Calculated properties

We ran r2SCAN+rVV10 on La4BiTe3 in I4/mmm (remark: 91% if the elements aren't told apart) and found that its fractional area of the dominant set of symmetry-equivalent faces on the Wulff polyhedron is 59 %. We ran DFT-r2SCAN on the (20-1) facet of Sr3MgAu3 in C2/m, no. 12 (remark: on (20−1), C next to Sr, H to Au) and found that its final-state energy for CH4 dissociation onto adjacent sites (r2SCAN) is 0.65 eV. We ran DFT-r2SCAN on Mn2Co3Si in Cmmm and found that its spin polarization of the current (negative for minority spin) is 75 %, its minimum plasma energy ħω_p over all directions is 2.66 eV, its largest principal plasma frequency is 3.21 eV, its ρλ is 19.0 10⁻¹⁶ Ω m², its ρ0λ along the optimal transport axis is 16.1 10⁻¹⁶ Ω m² and its resistivity times electron mean free path along the axis where the product is largest is 21.5 10⁻¹⁶ Ω m². When SmRh3C in Pm-3m is calculated with DFT-r2SCAN, the crystallographic density Dx is 10.71 g/cm³, the E_hull (compound itself excluded from the hull) is 0 meV per atom and the D(EF) is 0.12 per eV per atom. We ran G0W0 from r2SCAN on α-GeS and found that its calculated Eg^G₀W₀ is 1.86 eV. As measured, GeS (Pnma) has a band gap of 1.65 eV. When LiAlZrO4 in Imma is calculated with DFT-HSE06, the calculated Eg^dir is 5.48 eV. When a neutral Se monovacancy in RbSbSe2 in P-1, no. 2 (selenium chemical potential at its upper limit) is calculated with r2SCAN+rVV10, the defect formation enthalpy ΔHf is 1.4 eV. We ran DFT-r2SCAN on LaIn3S6 in P2_1/m, no. 11 and found that its shear elastic modulus is 28 GPa and its Young's modulus E is 74 GPa. When NbSe5 in Cmcm, no. 63 is calculated with optB86b-vdW, the formation enthalpy is -0.4 eV per atom. When rock salt MgSe in Fm-3m, no. 225 is calculated with r2SCAN+rVV10, the hydrogenic donor ionization energy ED is 19.0 meV, the donor Bohr radius is 22.8 Å and the static relative permittivity εr screening a point charge is 16.3. When Ag2Al2Te3Se in C2, no. 5 is calculated with HSE06+D3, the calculated Eg^dir is 2.20 eV, the calculated fundamental gap including spin–orbit effects is 2.04 eV, the crystallographic density Dx is 5.47 g/cm³ and the E_hull (compound itself excluded from the hull) is 21 meV per atom. We ran DFT-r2SCAN on Sc2Pd5Ge3 in Cmc2_1, no. 36 and found that its formation enthalpy is -0.8 eV per atom. When the (10-14) surface of KScO2 in R-3m is calculated with DFT-r2SCAN, the specific surface energy is 0.6 J m⁻². When HfCuGa in P63/mmc is calculated with DFT-r2SCAN, the shear elastic modulus is 81 GPa and the Young's modulus E is 203 GPa. When the (31-1) facet of SrCaN2 in C2/m, no. 12 is calculated with DFT-r2SCAN, the ionization potential is 2.5 eV. When TiCuIn in Cmcm, no. 63 is calculated with DFT-r2SCAN, the crystallographic density Dx is 7.65 g/cm³, the E_hull (compound itself excluded from the hull) is 43 meV per atom, the cohesion energy is 3.83 eV per atom and the D(EF) is 0.47 per eV per atom.